Compound & Space group & System & Functional & Result \\
\hline
Au$_3$Cu$_5$ & #65 & (001) biaxial strain, ε = +1.2% & HISS+SOC & mean density of states in a window of roughly ±0.2 eV centred on E$_F$ 0.202 states/eV per atom; strain energy 1.329 meV atom⁻¹; mean biaxial stress (tension positive) 1.319 GPa \\
ZrTi$_2$Ru$_3$ & #123 & - & GGA-PBEsol & mean density of states in a window of roughly ±0.2 eV centred on E$_F$ 0.272 states/eV per atom; modulus of rigidity (Hill average) 97.17 GPa; Hill Young's modulus E$_H$ 253.9 GPa; c$_{11}$ 398.6 GPa; c$_{12}$ 115.1 GPa; c$_{13}$ 138.1 GPa \\